Computed values

Crystal & Case & Theory & Remark & ²⁹Si isotropic hf coupling (Axx + Ayy + Azz)/3 [MHz] & Anisotropic part b of the silicon-29 hyperfine interaction (where A∥ = a + 2b) [MHz] \\
\hline
Si & C_Si–Zn_Si pair, charge -1, spin 1/2, about Cs symmetry, nucleus: Si with 4 Si at 2.36 to 2.38 Å, 2.37 Å from the atom with the most spin, mean of 2 alike & HSE06 & the isotropic part lacks core polarization & -20.2 & -5.97 \\